First-principles data

- tetragonal barium peroxide, +2% biaxial strain in the (110) plane: MACE-MPA-0 (machine-learned potential) strain-induced change in total energy 6.564 meV atom⁻¹, average of the two in-plane principal stresses (tension taken as positive) 2.856 GPa
- α-stannous oxide (P4/nmm, #129), +3.6% biaxial strain in the (001) plane, other dimensions held: PBE+D3(BJ) strain-induced change in total energy 22.77 meV atom⁻¹, average of the two in-plane principal stresses (tension taken as positive) 5.372 GPa
- hawleyite (cadmium sulphide), +1.5% biaxial strain in the (111) plane: SevenNet-l3i5 (machine-learned potential) strain-induced change in total energy 3.107 meV atom⁻¹, average of the two in-plane principal stresses (tension taken as positive) 1.262 GPa
- W4SSe7 (P3m1, #156), -1% uniaxial strain along [11-20]: MACE-MPA-0+D3(BJ) (machine-learned potential) strain-induced change in total energy 1.244 meV atom⁻¹, uniaxial normal stress (compression negative) -1.993 GPa
- Mg2Sn2As3 (R3m), -3% biaxial strain in the (10-10) plane, other dimensions held: PET-OMAD-S (machine-learned potential) strain-induced change in total energy 14.84 meV atom⁻¹, average of the two in-plane principal stresses (tension taken as positive) -3.827 GPa
- PtSnS (P213, #198), +2.25% shear strain between [110] and [001]: PBEsol strain-induced change in total energy 1.722 meV atom⁻¹, shear stress σs 1.287 GPa
- ZrTi5N6 (C2/m, #12), +1.2% uniaxial strain along [010]: GFN1-xTB (tight binding) strain-induced change in total energy 1.674 meV atom⁻¹, uniaxial normal stress (compression negative) 3.507 GPa
- B1 scandium mononitride, +1.5% biaxial strain in the (001) plane: LDA strain-induced change in total energy 7.227 meV atom⁻¹, average of the two in-plane principal stresses (tension taken as positive) 6.853 GPa
- K2HF (P4/mmm), +3% biaxial strain in the (110) plane, other dimensions held: PET-MAD-S 1.6 (machine-learned potential) strain-induced change in total energy 6.535 meV atom⁻¹, average of the two in-plane principal stresses (tension taken as positive) 1.581 GPa
- Si7Ge4Sn3 (Cm), +3.6% biaxial strain in the (010) plane: optB88-vdW strain-induced change in total energy 26.71 meV atom⁻¹, average of the two in-plane principal stresses (tension taken as positive) 4.509 GPa
- trigonal Te (P3121), +2% uniaxial strain along [1-100], other dimensions held: PBE+D3(BJ) strain-induced change in total energy 2.136 meV atom⁻¹, uniaxial normal stress (compression negative) 1.019 GPa
- CoNi3Si4 (Pm, #6), +3% biaxial strain in the (100) plane: GFN1-xTB (tight binding) (remark: doubtful: it relaxed to a cell whose proportions differ from the given one's by over 8%) strain-induced change in total energy 7.957 meV atom⁻¹, average of the two in-plane principal stresses (tension taken as positive) 3.187 GPa
- Ge4SnSiN8 (R3m, #160), +1% biaxial strain in the (0001) plane: PET-OMat-S+D3(BJ) (machine-learned potential) strain-induced change in total energy 3.442 meV atom⁻¹, average of the two in-plane principal stresses (tension taken as positive) 5.278 GPa
- MoSeTe, 2D sheet, +2% biaxial strain in its plane: Stillinger-Weber (force field) strain-induced change in total energy 9.526 meV atom⁻¹, mean normal membrane stress (tension positive) 2.140 N/m
- V2Sn2S7Se (P3m1, #156), +1% uniaxial strain along [11-20]: PET-OMat-S+D3(BJ) (machine-learned potential) strain-induced change in total energy 0.638 meV atom⁻¹, uniaxial normal stress (compression negative) 0.985 GPa
- TaW3S8 (Cm), -2% biaxial strain in the (100) plane: PBE+D3(BJ) strain-induced change in total energy 13.21 meV atom⁻¹, average of the two in-plane principal stresses (tension taken as positive) -6.081 GPa
- In2AlSb3 (P3m1, #156), +2% uniaxial strain along [11-20]: LDA strain-induced change in total energy 2.270 meV atom⁻¹, uniaxial normal stress (compression negative) 1.278 GPa
- CuAu-ordered Ga2AsSb (P-4m2), +2.4% biaxial strain in the (001) plane, other dimensions held: PBEsol strain-induced change in total energy 11.44 meV atom⁻¹, average of the two in-plane principal stresses (tension taken as positive) 2.900 GPa
- WMoSi4 (P2, #3), +3% uniaxial strain along [100]: PET-OMat-S+D3(BJ) (machine-learned potential) strain-induced change in total energy 12.56 meV atom⁻¹, uniaxial normal stress (compression negative) 9.790 GPa
- Pt2Al3 (P-3m1), -2.4% biaxial strain in the (0001) plane, other dimensions held: MACE-MPA-0 (machine-learned potential) strain-induced change in total energy 22.09 meV atom⁻¹, average of the two in-plane principal stresses (tension taken as positive) -9.768 GPa
- InGa2P2As (Imm2), +2.4% uniaxial strain along [100]: GFN1-xTB (tight binding) strain-induced change in total energy 3.530 meV atom⁻¹, uniaxial normal stress (compression negative) 1.959 GPa
- kesterite copper zinc tin sulfide, -1% biaxial strain in the (001) plane: PBE+D3(BJ) strain-induced change in total energy 0.865 meV atom⁻¹, average of the two in-plane principal stresses (tension taken as positive) -0.720 GPa
- lanthanum disilicate (Fd-3m, #227), -2.4% uniaxial strain along [001], other dimensions held: PBE strain-induced change in total energy 6.482 meV atom⁻¹, uniaxial normal stress (compression negative) -7.518 GPa
- VMoO5, sheet, +2% uniaxial strain in its plane, at right angles to a shortest lattice vector: SevenNet-l3i5 (machine-learned potential) strain-induced change in total energy -0.369 meV atom⁻¹, uniaxial stress (tension positive) 0.037 N/m
- antimony(III) telluride, 2D sheet, +3% biaxial strain in its plane: LDA strain-induced change in total energy 13.96 meV atom⁻¹, mean normal membrane stress (tension positive) 2.267 N/m
- V5B2Si (I4/mcm, #140), +2% uniaxial strain along [110], other dimensions held: PET-OMAD-S (machine-learned potential) strain-induced change in total energy 5.612 meV atom⁻¹, uniaxial normal stress (compression negative) 8.087 GPa
- KLiHI (P4mm, #99), +3% biaxial strain in the (100) plane: PBE strain-induced change in total energy 5.077 meV atom⁻¹, average of the two in-plane principal stresses (tension taken as positive) 0.960 GPa
- Co2Al5 (P63/mmc, #194), -3% biaxial strain in the (0001) plane: PET-OMAD-S (machine-learned potential) strain-induced change in total energy 20.54 meV atom⁻¹, average of the two in-plane principal stresses (tension taken as positive) -8.532 GPa
- rhombohedral double perovskite Ba2BiTaO6, -2% biaxial strain in the (0001) plane: PBE strain-induced change in total energy 8.863 meV atom⁻¹, average of the two in-plane principal stresses (tension taken as positive) -4.236 GPa
- WMoS4 (Pm, #6), +2.25% biaxial strain in the (001) plane, other dimensions held: MACE-MPA-0+D3(BJ) (machine-learned potential) strain-induced change in total energy 18.10 meV atom⁻¹, average of the two in-plane principal stresses (tension taken as positive) 6.845 GPa
- Ag3Cu3Sn2 (Pm, #6), -1% biaxial strain in the (001) plane: PET-OMat-S (machine-learned potential) strain-induced change in total energy 0.779 meV atom⁻¹, average of the two in-plane principal stresses (tension taken as positive) -0.717 GPa
- cubic Sr2ZnMoO6, +1% uniaxial strain along [001]: CHGNet 0.3.0+D3(BJ) (machine-learned potential) strain-induced change in total energy 0.402 meV atom⁻¹, uniaxial normal stress (compression negative) 0.996 GPa